First-principles data

When an isolated Be solute atom in orthorhombic B2Ru [Pmmn] is calculated with r²SCAN, the E_sol(Be) is 0.06 eV, the ΔH_sol(Be) at saturation is 0.35 eV, the Be solute misfit volume ΔV is 1.5 Å^3 and the solute–vacancy binding energy of beryllium is 0.27 eV.